Simulation summary

At the r²SCAN level, HfO₂ in the tetragonal P42/nmc structure with Mg replacing 3.12% of the cations, charge-balanced by vacancies on 1.56% of the O sites (coherent with the (111) plane of the polar phase at 0% biaxial strain, in its own most stable orientation, one SQS supercell (Hf₃₁MgO₆₃)) (remark: not checked against measurements; the tetragonal cell is distorted, and is tetragonal only on average) shows a shortest edge of the pseudocubic cell of 5.061 Å, a middle edge of the pseudocubic cell of 5.102 Å and a longest edge of the pseudocubic cell of 5.173 Å.
At the GGA-PBEsol level, ZrO₂ in the tetragonal P42/nmc structure with Gd replacing 6.25% of the cations, charge-balanced by vacancies on 1.56% of the O sites (coherent with the (001) plane of the polar phase at 0% biaxial strain, in its own most stable orientation, one SQS supercell (Zr₃₀Gd₂O₆₃)) (remark: not checked against measurements) shows a shortest edge of the pseudocubic cell of 5.077 Å, a middle edge of the pseudocubic cell of 5.084 Å and a longest edge of the pseudocubic cell of 5.262 Å.
According to GGA-PBEsol, tetragonal (P42/nmc) Hf₀.₅Zr₀.₅O₂ doped with 37.5 at.% Ce (cation basis) (no applied stress, one SQS realization with cell contents Ce₁₂Hf₁₀Zr₁₀O₆₄) has a shortest edge of the pseudocubic cell of 5.195 Å, a middle edge of the pseudocubic cell of 5.199 Å and a longest edge of the pseudocubic cell of 5.253 Å.
At the r²SCAN level, antipolar orthorhombic (Pbca) ZrO2 with Yb on 12.5% of the cation sites and compensating vacancies on 3.12% of the O sites (stress-free, one quasi-random Zr28Yb4O62 cell) (remark: not checked against measurements) shows a shortest edge of the pseudocubic cell of 5.096 Å, a middle edge of the pseudocubic cell of 5.141 Å and a longest edge of the pseudocubic cell of 5.264 Å.